{"compound": "free-standing (011) slab of antipolar orthorhombic (Pbca) HfO2 with 7 cation layers", "system": "indexed on a 10.0 × 5.2 × 5.0 Å cell, bare", "method": "r²SCAN+rVV10", "remark": "not checked against measurements", "surface energy γ (mean of both faces) [J m-2]": 2.18, "energy with respect to the bulk monoclinic (P21/c) phase [meV per cation]": 726.1, "polymorph energy of the bulk from which the slab was cut, measured from the monoclinic (P21/c) bulk [meV per cation]": 24.0, "absolute value of the vacuum-level discontinuity across the film [eV]": 0.00}
{"compound": "freestanding (110)-oriented monoclinic ZrO2 (P21/c) thin film with a thickness of 8 cation layers", "system": "with 3 HF taken up on each face per 39 Å² cell", "method": "PBEsol on r²SCAN+rVV10 geometries", "remark": "not checked against measurements", "surface energy γ (mean of both faces, relative to the crystal and free HF at 0 K) [J m-2]": -0.90, "ΔE vs. bulk m-phase (P21/c) and free HF at 0 K [meV per cation]": -269.2, "average adsorption energy E_ads per HF molecule, referenced to the clean slab (negative if favourable) [eV]": -1.818}
{"compound": "a free-standing (011) film of 8 cation layers cut from polar orthorhombic (Pca21) Hf0.5Zr0.5O2", "system": "polar axis c, Hf and Zr in alternate planes, with 1 H2O taken up on each face and 1 × (H⁺ taken off on the positive face and H⁺ added on the negative face) per 37 Å² cell", "method": "one-shot HSE06 on r²SCAN+rVV10 orbitals and geometries", "remark": "not checked against measurements", "surface energy γ (mean of both faces, relative to the crystal and free H2O at 0 K) [J m-2]": 0.77, "ΔE vs. bulk m-phase (P21/c) and free H2O at 0 K [meV per cation]": 291.1, "polymorph energy of the bulk from which the slab was cut, measured from the monoclinic (P21/c) bulk [meV per cation]": 66.1}